| Compound | Symmetry | System | Functional | Cl LVM energy (lowest of 3 modes, fixed host) [meV] | Cl vibrational energy ħω (middle of three modes, frozen host lattice) [meV] | Highest vibrational mode energy ħω of Cl (host atoms fixed) [meV] |
|---|---|---|---|---|---|---|
| Ru2Al3 | No. 139 | chlorine interstitial defect (Cl_i), lowest-energy site, Cl coordinated by 2 Al and 4 Ru | DFT (r2SCAN) | 43 | 45 | 48 |